Within HSE06, Han purple (BaCuSi2O6) (space group Pc) is found to have an energy of formation of -2.6 eV/atom.
Within HSE06, KMnS2 (space group I-4m2) is found to have a computed band gap of 0.0 eV.
The (0001) surface of Zr10N11 (space group P-3m1) was studied in r²SCAN, where its surface energy equals 0.4 J/m2.
Nb4AlC3 MAX phase was studied in r²SCAN, where its energy of formation equals -0.7 eV/atom.
Within r²SCAN, L12 MgAg3 is found to have a net moment of 0.0 μB/atom.
RbSi2P3 (space group C2/c) was studied in HSE06, where its computed band gap equals 1.7 eV.
Within r²SCAN, BiP7 (space group P2_13) is found to have a volume of 29 Å³/atom.
Within r²SCAN, KV2O5 (space group C2/m) (remark: the magnetic order is undecided) is found to have a largest atomic moment of 0.53 μB, a magnetisation of 0.12 T and a lead of parallel spins over the best other order of 0.0 meV per magnetic atom.
Within r²SCAN, Ba2Ta7O8S2 (space group I4/mmm) is found to have an energy of formation of -2.4 eV/atom.
The (10-11) surface of Mg2PtCu3 (space group R-3m) was studied in r²SCAN, where its surface energy equals 1.5 J/m2.
The (001) surface of silver molybdate (Ag2MoO4) (space group Pnnm) was studied in the study of adsorption in HSE06 (starting from r2SCAN+rVV10's structures), where its adsorption energy of CO by HSE06 equals -0.42 eV.
SbCNS3F6 (space group P-1) was studied in r2SCAN+rVV10 (remark: the magnetic order is undecided), where its largest atomic moment equals 0.20 μB and its magnetisation equals 0.06 T.
Interstitial H in ZrCu2Si2 (space group Cmcm) was studied in r²SCAN, where its binding energy of one added H atom equals -0.34 eV, its volume that one added H atom takes up equals 2.5 Å³ and its change of the cell's net moment with one H atom added equals 0.00 μB.
ZnInO(PO4) (space group Pnnm) was studied in r2SCAN+rVV10, where its shear modulus equals 40 GPa and its Young's modulus equals 103 GPa.
The (010) surface of Rb2CoSe2 (space group Ibam) was studied in the study of adsorption in HSE06+D4 (starting from r2SCAN+rVV10's structures), where its adsorption energy of H by HSE06+D4 equals 1.32 eV.
Cs3Sn2Cl7 (space group I4/mmm) was studied in r2SCAN+rVV10, where its density equals 3.44 g/cm³, its energy above competing phases equals 25 meV/atom and its cohesive energy equals 3.32 eV/atom.
Th3O4Te2 (space group I4/mmm) was studied in HSE06, where its computed band gap equals 1.6 eV.
Within r²SCAN, WFe3B4 (space group Pm) is found to have an energy of formation of -0.3 eV/atom.
AgCuZnSiS4 (space group Pna21) was studied in HSE06, where its energy of formation equals -0.7 eV/atom.
Within r²SCAN, ScTi2N3 (space group P4/nmm) is found to have a volume of 10 Å³/atom.
Within r²SCAN, IrPd12Pt12Cu7 (space group Pm-3m) is found to have an energy of formation of -0.1 eV/atom.
Within r2SCAN+rVV10, InAl2Sb3 (space group Imm2) is found to have a volume of 31 Å³/atom.
Within r²SCAN, ZnS (space group Pa-3) is found to have a computed band gap of 1.8 eV. Experiment gives ZnS (cubic, F-43m) a band gap of 3.68 eV (298 K).
Within r²SCAN, the (011) surface of Hf3Pt2CuInSn2 (space group Imm2) (remark: may be polar) is found to have a surface energy of 2.0 J/m2.